We ran r2SCANh on AgZnInSeS2 (P1) and found that its volume is 23.8 Å³ per atom. When Ga$_{4}$AlN$_{2}$As$_{3}$ (R3m, No. 160) is calculated with DFT (PBEsol), the volume is 17.8 Å³ per atom. We ran DFT (PBEsol) on Ti2IrCo5 (Amm2) and found that its volume is 11.6 Å³ per atom. We ran optPBE-vdW on Bi$_{2}$Sb$_{4}$O$_{8}$S (P$\bar{1}$, No. 2) and found that its volume is 18.8 Å³ per atom.